First-principles data

* Sc in place of Al paired with Sc in place of Al at the 180° domain wall on (21-30) in wurtzite AlN, an IDB* with a kink every 2½ cells, whose step moves those kinks, charge 0, defect at (0.333, 0.667, 0) and (-0.333, 0.333, -0.5) of the non-polar parent's cell, one defect per 82 Å² of wall: PBEsol on r2SCAN+rVV10 geometries (remark: not checked against measurements) binding energy to the wall (positive if they attract) 0.136 eV, size of its energy difference between the two domains 0.000 eV
* amorphous TiO2, one H2 molecule: r2SCAN+rVV10 (remark: not checked against measurements; a learned potential made the glass; for the intact gas, which may also react with the glass; in some cells a lower path may be missing) barrier to permeation (highest point of the easiest path through the glass, relative to the free gas, median over 5 cells) 1.44 eV, barrier to permeation with zero-point energy (highest point of the easiest path through the glass, relative to the free gas, median over 5 cells) 1.63 eV, barrier to diffusion (highest point of the easiest path through the glass, relative to the lowest site, median over 5 cells) 1.30 eV, barrier to diffusion with zero-point energy (highest point of the easiest path through the glass, relative to the lowest site, median over 5 cells) 1.38 eV
* CH<sub>3</sub>CHCH<sub>2</sub>* → CH<sub>3</sub>CHCH* + H* on the Si-terminated CoSi<sub>2</sub>(111) surface: RPBE//rev-vdW-DF2 (remark: the saddle has no imaginary mode on a rigid slab; the reactant is unbound in this method, so this means little) activation barrier from the adsorbed reactant 0.71 eV
* gas-phase dissociation Si(OH)(OtBu)3 → Si(OH)(OtBu)2 + OtBu: PBE0-D3(BJ)//ωB97X-D3(BJ) (remark: not checked against measurements) bond dissociation energy at 0 K 5.14 eV
* gaseous GeMe3(OPh), name: trimethyl(phenoxy)germane: ωB97M-V//ωB97X-D3(BJ) (remark: the ion is at best metastable) Ge 4p share of the extra electron's orbital in the relaxed anion 43 %, Ge 4s share of the extra electron's orbital in the relaxed anion 17 %, C 2p share of the extra electron's orbital in the relaxed anion 14 %, O 2p share of the extra electron's orbital in the relaxed anion 12 %, H 1s share of the extra electron's orbital in the relaxed anion 6 %, root-mean-square radius of the extra electron's orbital in the relaxed anion 2.1 Å
* Si(100)-(2×1), with one H on each dimer atom, surface Si atom (bonded to H and 2 Si, and to C of the adsorbate; 0.1 Å above the adsorbate-free surface's top heavy atom) beside reacted hexafluorobutadiene (split into C4F5 (on Si) and F (on Si)), coverage 0.85 per nm²: HSE06 ΔSCF on r2SCAN+rVV10 geometries (remark: its lab check passed, but had no case like this; other products may be lower) core-level Si 2p3/2 binding energy (from the vacuum level of the adsorbate-free surface, calibrated to one measured line) 104.56 eV, core-level Si 2p3/2 binding-energy shift (relative to the substrate's own line) 0.65 eV
* Si2N2O (space group Cmc21), B on Si's site next to interstitial H, charge -1, spin 1/2, about C1 symmetry, nucleus: N with 3 Si at 1.71 to 1.74 Å, 2.59 Å from the atom with the most spin: hybrid DFT (HSE06) (remark: this charge is never the stable one) net p spin on the atom (in its PAW sphere) 0.018 electrons
* amorphous In-Ga-Zn oxide (In:Ga:Zn = 3:1:2), Ga atom (bonded to 5 O at 1.87 to 2.07 Å), defect-free, quenched sample 4: DFT (r2SCAN) (remark: such values missed their lab check; a learned potential made the glass) quadrupole coupling C_Q of ⁷¹Ga -13.1 MHz, field-gradient asymmetry η 0.19
* substitutional F atom in the top layer of W(110), fluorine relaxes away from the ideal site: RPBE on rescaled rev-vdW-DF2 geometries (remark: the same calculation in rev-vdW-DF2 missed its lab check on pure metals; metastable, as the impurity lies lower away from the site) substitution energy (F taken from gaseous HF minus ½ H2, W returned to solid W) 0.39 eV, segregation energy (from the like site 4.4 Å deep, negative if this site is favored) -4.65 eV
* gaseous Si(O)MeCl⁺, doublet, cation of: chloro(methyl)oxosilicon: ωB97X-D3(BJ) Si-O distance 1.621 Å, Si-C distance 1.812 Å, Si-Cl distance 1.948 Å, C-Si-Cl angle 127 degrees, C-Si-O angle 119 degrees, Cl-Si-O angle 113 degrees
* amorphous indium gallium zinc oxide with an atomic ratio of In:Ga:Zn = 1:2:1, O atom (neighbours Ga at 1.83 Å (which has 4 O), In at 2.10 Å (6 O), In at 2.14 Å (5 O)), defect-free, melt-quenched sample 4: r2SCAN ΔSCF (remark: not checked against measurements; a learned potential made the glass) core-level O 1s binding-energy shift (relative to its element's mean in the defect-free film) -0.04 eV
* Al<sub>2</sub>O<sub>3</sub>(0001) (α phase, clean surface), surface Al atom (bonded to 3 O, and to C of the adsorbate; 0.7 Å above the adsorbate-free surface's top heavy atom) beside reacted SiHMe3 (split into C2H7Si (on Al and O) and CH3 (on Al)), adsorbate coverage of 0.73 per nm²: r2SCAN ΔSCF on r2SCAN+rVV10 geometries (remark: its lab check passed, but had no case like this; its calibration, in a metal, may not carry over; other products may be lower) core-level Al 2p3/2 binding energy (from the vacuum level of the adsorbate-free surface, calibrated to one measured line) 77.99 eV